DFT results

| crystal | case | theory | remark | E(+2/+1) − EV, with EV of In0.5Ga0.5As [eV] | E(+2/0) − EV, with EV of In0.5Ga0.5As [eV] |
|---|---|---|---|---|---|
| missing O atom near the interface of Al2O3 on In0.5Ga0.5As(001) terminated by cations | 3.3 Å into the amorphous Al2O3 from interface 2, the lower cation-terminated (001) face of In0.5Ga0.5As against Al2O3, at a site bonded to 3 Al | HISS | one site in one model; one charge is only metastable; a nearby site is lower; a lower state of another sort isn't counted; a lower structure may be missing; the same calculation in HSE06 missed its lab check | 2.11 | 1.39 |